monoclinic As2FeK (space group Cm) | DFT (r2SCAN) | largest local moment: 2.95 Bohr magnetons | magnetisation μ0M: 0.00 T | abs(P(EF)): 0.0 % | FM stabilisation energy against the most favourable competing order: -329.5 meV per magnetic atom
AlAsO3 (space group Pnma) | r2SCAN+rVV10 | atomic volume: 9.8 Å^3/atom
orthorhombic EuLi3MoN4 (space group I222) | DFT-PBEsol | Hubbard-I f-to-conduction-band excitation energy: 7.6 eV
orthorhombic FeGeRh (space group Pnma) | DFT-PBE | crystal density: 9.43 g/cm3 | E_hull (compound itself excluded from the hull): 115 meV/atom | cohesive energy of the solid: 5.03 eV/atom | density of states at the Fermi level: 0.80 per eV per atom